Computed values

transition-state theory on r2SCAN+rVV10 run on a-SiO2 (4.1 OH/nm²), MoO2Br2 adsorbed on a full inhibitor layer of acetic acid (bound by AcOH + OH* → C2H3O2* + H2O; 3.4 per nm²), 1.45 nm² cell (remark: not checked against measurements; one patch of a glass that a learned potential made; the slab has a lower form; with estimated vibrations) finished: kB T² d ln k_des/dT for molecular desorption at 400 °C = 0.88 eV, log10 of the prefactor of molecular desorption in s⁻¹ at 400 °C = 18.0, common logarithm of k_des in s⁻¹ for the molecularly adsorbed species leaving intact at 250 °C = 9.4, common logarithm of k_des in s⁻¹ for the molecularly adsorbed species leaving intact at 400 °C = 11.4, common logarithm of k_des in s⁻¹ for the molecularly adsorbed species leaving intact at 550 °C = 12.5